Calculated properties

Within r2SCAN ΔSCF on r2SCAN+rVV10 geometries, a C atom (bonded to 3 H and N; one of 8 alike) of intact adsorbed Hf(NMe2)4 on a-HfO2 (6.7 F/nm²) (0.84 nm⁻² coverage) (remark: its lab check passed, but had no case like this; one small patch, and a learned potential made the glass; the surface is metastable, as it has a lower form) is found to have a C 1s binding energy (referenced to the vacuum level of the adsorbate-free surface, calibrated to one measured line) of 291.54 eV. Within LAK on r2SCAN+rVV10 geometries, P-3m1 HfS2 doped with 6.2×10^20 cm^-3 V on Hf sites (4.17% substitution) (bulk layered structure, periodically repeated neutral impurities, r2SCAN+rVV10 lattice of the pure host, spin-orbit coupling not included) (remark: not checked against measurements) is found to have a calculated center of gravity of the minority-spin in-gap impurity band relative to the valence-band maximum of 1.46 eV, a calculated minimum energy E_min of the impurity-derived minority-spin gap states (vs. VBM) of 1.37 eV, a calculated upper edge of the minority-spin impurity band in the gap, measured from the valence band maximum of 1.49 eV, an occupied fraction of the minority-spin impurity band in the gap of 0.0 %, a V contribution to the minority-spin impurity band in the band gap of 69 % and a contribution of the atoms neighboring V to the minority-spin in-gap impurity band of 7 %.